Simulation summary

Formula & Space group & Functional & Remark & Ga$_3$Te$_2$Se–Ga$_3$Te$_2$S mixing energy (C2/m endmembers as reference) [meV/atom] \\
\hline
Ga$_6$Te$_4$SeS & Cm & vdW-DF-cx & doubtful: it includes the strain energy of another functional's geometry & 0.547 \\